| formula | symmetry | method | result | observed |
|---|---|---|---|---|
| PbFCl-type CaBrF | P4/nmm | r²SCAN+rVV10 | mass per unit volume 3.89 g/cc; energy relative to the most stable decomposition products -41 meV atom⁻¹; energy of cohesion 4.85 eV per atom | - |
| YHSe | P-6m2, hexagonal | r²SCAN+rVV10 | mass per unit volume 5.67 g/cc; energy relative to the most stable decomposition products -109 meV atom⁻¹; energy of cohesion 4.82 eV per atom | - |
| SnPtLi4 | P6/mmm, hexagonal | r2SCAN | mass per unit volume 6.12 g/cc; energy of cohesion 3.05 eV per atom; N(EF) 0.37 per eV per atom | - |
| ZrPtSb | F-43m | PBE | mass per unit volume 10.06 g/cc; energy relative to the most stable decomposition products 111 meV atom⁻¹; energy of cohesion 5.55 eV per atom; N(EF) 1.34 per eV per atom | - |
| double perovskite MoLa2LiO6 | - | r2SCAN | mass per unit volume 6.32 g/cc; energy relative to the most stable decomposition products 16 meV atom⁻¹; energy of cohesion 6.22 eV per atom | - |
| NiRhO5As | C2/c, monoclinic | r²SCAN+U | mass per unit volume 5.57 g/cc | - |
| Cu2ZrP2 | P-3m1, trigonal | r2SCAN | mass per unit volume 6.04 g/cc; energy relative to the most stable decomposition products -93 meV atom⁻¹; energy of cohesion 4.83 eV per atom; N(EF) 0.113 per eV per atom | - |
| V2CeFrO7 | R3m, rhombohedral | r2SCAN | mass per unit volume 4.05 g/cc; energy relative to the most stable decomposition products 43 meV atom⁻¹; N(EF) 0.52 per eV per atom | - |
| Mn2NaAs2 | I4/mmm, tetragonal | r2SCAN | mass per unit volume 4.72 g/cc; energy of cohesion 3.20 eV per atom; N(EF) 0.183 per eV per atom | - |
| AlLaLi2O4 | I-42m, tetragonal | r2SCAN | mass per unit volume 4.50 g/cc; energy relative to the most stable decomposition products 23 meV atom⁻¹; energy of cohesion 5.75 eV per atom | - |
| β-disilver selenide | - | HSEsol | mass per unit volume 8.42 g/cc; energy relative to the most stable decomposition products -45 meV atom⁻¹ | density 8 g/cm³ |
| Cu5O8Se2Cl2 | P-1, triclinic | r²SCAN+rVV10 | mass per unit volume 4.79 g/cc; energy relative to the most stable decomposition products -11 meV atom⁻¹; energy of cohesion 3.86 eV per atom | - |
| BaPtSi | P213 | r²SCAN+rVV10 | mass per unit volume 8.15 g/cc; energy relative to the most stable decomposition products -177 meV atom⁻¹; energy of cohesion 5.45 eV per atom; N(EF) 0.20 per eV per atom | - |
| PdNi2Mn | P4/mmm, tetragonal | r2SCAN | mass per unit volume 9.28 g/cc; energy of cohesion 4.37 eV per atom; N(EF) 0.479 per eV per atom | - |
| AlTlTe2 | I4/mcm, tetragonal | r²SCAN+rVV10 | mass per unit volume 6.52 g/cc; energy of cohesion 3.33 eV per atom | - |
| fluorite-type barium dichloride | - | PBE | mass per unit volume 3.45 g/cc; energy relative to the most stable decomposition products -2636 meV atom⁻¹; energy of cohesion 4.22 eV per atom | BaCl2 (Pnma): cohesive energy 1282 kJ/mol (298 K, enthalpy of atomisation at 298.15 K); BaCl2 (α, monoclinic): density 3.856 g/cm³ (297 K) |
| TeSe2 | C2, monoclinic | r²SCAN+rVV10 | mass per unit volume 5.49 g/cc; energy relative to the most stable decomposition products -5 meV atom⁻¹; energy of cohesion 2.65 eV per atom | - |
| Rb2TeI6 (rubidium hexaiodotellurate(IV)) | Fm-3m, cubic | PBE | mass per unit volume 4.14 g/cc; energy relative to the most stable decomposition products 11 meV atom⁻¹; energy of cohesion 2.09 eV per atom | - |
| HfYSbO6 | P-1, triclinic | PBEsol | mass per unit volume 7.39 g/cc | - |
| Cs3Bi2Br9 | P-3m1 | r²SCAN+rVV10 | mass per unit volume 4.82 g/cc; energy relative to the most stable decomposition products -19 meV atom⁻¹; energy of cohesion 2.91 eV per atom | density 4.65 g/cm³ |
| NaH | F-43m | r2SCAN | mass per unit volume 1.14 g/cc; energy relative to the most stable decomposition products 69 meV atom⁻¹; energy of cohesion 1.93 eV per atom | NaH (Fm-3m): cohesive energy 91.8 kcal/mol (298 K); NaH (cubic, Fm-3m): density 1.39 g/cm³ |
| BiTlOF2 | Pm, monoclinic | r2SCAN | mass per unit volume 8.07 g/cc; energy of cohesion 3.59 eV per atom | - |
| NbHS2 | P6_3/mmc, hexagonal | PBE | mass per unit volume 3.66 g/cc; energy relative to the most stable decomposition products -17 meV atom⁻¹; energy of cohesion 4.71 eV per atom | - |
| Co23B6 | Fm-3m | r2SCAN | mass per unit volume 8.45 g/cc; energy relative to the most stable decomposition products 34 meV atom⁻¹; energy of cohesion 5.11 eV per atom; N(EF) 0.78 per eV per atom | - |